{"compound": "Ta3GaB", "space_group": "No. 63", "method": "r2SCAN meta-GGA", "density [g/cm³]": 13.98, "energy above competing phases [meV/atom]": 227, "cohesive energy [eV/atom]": 6.91, "states at Fermi level [per eV per atom]": 0.75}
{"compound": "VSbO5", "space_group": "No. 4", "method": "r2SCAN+U+rVV10", "density [g/cm³]": 4.08, "energy above competing phases [meV/atom]": 10}
{"compound": "RuOsP", "space_group": "Pnma", "method": "r2SCAN meta-GGA", "density [g/cm³]": 13.38, "energy above competing phases [meV/atom]": 244, "cohesive energy [eV/atom]": 6.11, "states at Fermi level [per eV per atom]": 0.52}
{"compound": "Cs4Na3CaSbTe3", "space_group": "C2/m", "method": "r2SCAN+rVV10", "density [g/cm³]": 3.93, "energy above competing phases [meV/atom]": 14, "cohesive energy [eV/atom]": 2.76}